hydroxylated α-cristobalite SiO$_{2}$(101) with 4.9 single silanols per nm², reaction O-H* + Si(nPr)Cl3 → O-SiCl3* + C3H8 (first ligand exchange), 1.63 nm² cell by r2SCAN+rVV10 → d(Si-O) of the new bond, product 1.59 Å
Cu2O(100) with 5.6 bridging OH per nm² (a model of copper's native oxide), reaction O-H* + Hf(OiPr)4 → O-Hf(OiPr)3* + iPrOH (Hf(OiPr)4 = tetraisopropoxohafnium), 1.43 nm² cell, gas at 10 Pa by transition-state theory on HSE06-D3(BJ)//r2SCAN+rVV10 (remark: r2SCAN+rVV10 missed its lab check on sticking probabilities; crowded by its periodic images; includes a rearrangement of the surface) → log10 of the net turnover frequency in s⁻¹ at 150 °C, neglecting competing reactions 4.1, log10 of the net turnover frequency in s⁻¹ at 250 °C, neglecting competing reactions 4.1, log10 of the net turnover frequency in s⁻¹ at 350 °C, neglecting competing reactions 4.0, log10 of the net turnover frequency in s⁻¹ at 450 °C, neglecting competing reactions 4.0
H$_{3}$PO$_{4}$-assisted hydrolysis of the Si–N bond in the silicon nitride cluster model Si(NH$_{2}$)$_{3}$-N(SiH$_{3}$)$_{2}$ in aqueous solution, 3 further explicit waters, etchant at 1 mol/L, associative path by ωB97M-V/C-PCM//B3LYP-D4 (remark: this method missed its lab check) → Gibbs energy of the fourth transition state relative to the separated reactants (Si-O forms and H transfer, 25 °C) 18.2 kJ/mol, relative Gibbs energy of intermediate 4 (adduct, 25 °C, separated reactants taken as zero) -69.6 kJ mol⁻¹, Gibbs free energy of TS5 (H transfer) relative to the separated reactants at 25 °C -21.5 kJ mol⁻¹, relative Gibbs energy of intermediate 5 (adduct, 25 °C, separated reactants = 0) -21.4 kJ mol⁻¹, G$_{rel}$ of the 6th TS (Si–N bond scission, T = 25 °C, zero at separated reactants) 10.4 kJ mol⁻¹, ΔG(separated reactants → product complex) at 25 °C -70.7 kJ mol⁻¹
Ta2Te3 (space group C2/m), r2SCAN structure, axes b < c < a by r2SCAN + spin-orbit coupling + Boltzmann transport with a constant relaxation time (remark: the same calculation in r2SCAN missed its lab check on Hall coefficients for a constant mean free path; without dispersion, so weakly bound layers or chains may lie too far apart; so anisotropic that a polycrystal's value can lie far from the mean) → low-field ordinary Hall constant at 295 K, averaged over field directions (positive if hole-like) -14.1 ×10⁻¹⁰ m³/C